Within GGA-PBEsol, MgHf4Zr5 (1 0 1) in #123 (9.3 Å film) is found to have a workfunction of 3.50 eV.
Within r2SCAN+D3(BJ)-ATM, InGa2B2P5 in #160 is found to have a reciprocal of the direction-averaged inverse hole effective mass of 0.334 m_e.
A (0001) film of Mn2Bi3 (about 9 Å thick, with Re for the outermost Mn) was studied in GGA-PBEsol (remark: doubtful: the pseudopotential, basis or grid may have caused an error), where its nearest-neighbor distance averaged over all atoms equals 2.536 angstrom, its height difference Δz between the highest and lowest atoms equals 7.272 angstrom and its distance from a substituted site to the nearest host atom in the film equals 2.101 angstrom.
The Ru_S defect (site 2 of 3) in HfS3 in #11 (4.17% Ru) was studied in vdW-DF2, where its net μ_spin per cell equals 2 μB and its maximum atom-resolved spin moment equals 1.289 μB.
Within rSCAN, Al2BP2As (1 0 0) in #119 (9.1 Å film) is found to have an E_vac − E_VBM of 5.19 eV.
Pd4Cu (1 1 0) in #139 (3.9 Å film) was studied in r2SCAN+D3(BJ) (remark: doubtful), where its density of states within about 0.2 eV of the Fermi energy equals 1.673 states/eV per atom.
Within EAM (force field), Pt2PdNi3 (11-20) in #156 (5.3 Å film) is found to have a surface energy σ of 2.14 J/m^2.
Li4CaSb2 (11-20) in #166 (9.3 Å film) was studied in TASK, where its E_vac − E_VBM equals 3.91 eV.
Heusler VNi2Ga was studied in r²SCAN (remark: doubtful: two programs disagree under PBEsol), where its R(589 nm) equals 54.37 %, its refractive index n (λ = 589 nm) equals 5.041, its optical extinction coefficient at a wavelength of 589 nm equals 2.774 and its optical extinction coefficient at a wavelength of 193 nm equals 1.846.
Within r²SCAN, the neutral Ca_La defect in Ca2LaAlN in #123 (30-atom cell) is found to have an average outward relaxation of the first-neighbor shell around the defect of 0.055 angstrom and a greatest distance moved by any host atom of 0.060 angstrom.
The Ca_In defect in inverse perovskite Ti3InN (1 in 8) was studied in LDA (remark: doubtful: it includes the strain energy of another functional's geometry), where its substitution energy equals 2.85 eV.
Sc4SiPS2 in I-4m2 was studied in r²SCAN, where its atomic volume equals 18.7 A^3/atom.
Within r²SCAN, a sheet of Hf3ZrTiSe9Cl (close pair) (remark: doubtful) is found to have a workfunction of 4.98 eV.
Within r²SCAN, HfNi2As2 in #164 is found to have a theoretical band gap of 0.00 eV.
Within GGA-PBEsol, CaTl3 in #221 is found to have a ΔEf of -0.28 eV atom⁻¹.
Within GGA-PBEsol, the Ce_La defect (9-fold site) in La3Al2O7 in #139 (1 in 12) is found to have a spin polarization P close to the Fermi level of 34.92 %, a net μ_spin per cell of 1.871 μB and a maximum atom-resolved spin moment of 0.946 μB.